Computed values

Crystal & Space group & Case & Method & Remark & Result \\
\hline
CaHf(BO3)2 & R-3 & - & r2SCANh & without LO-TO splitting & highest zone-center phonon frequency 1264 cm⁻¹ \\
SiSe$_{2}$ & I$\bar{4}$2d, no. 122 & - & a photodiode's simulation (drift-diffusion, with HSE06's gap and AMSET on r2SCAN's bands) & - & photodiode bandwidth 8.40 GHz; bandwidth-efficiency product 8.40 GHz; saturation current density 607.1 A/cm²; quantum efficiency at 213 nm 100 % \\
ScTiN2 & C2/m & (31-1) surface & r²SCAN & - & surface energy 1.39 J/m² \\
Ag$_{3}$PSe$_{4}$ (110) surface & Pmn2$_{1}$, no. 31 & - & r2SCAN+rVV10 & - & surface energy 0.36 J/m² \\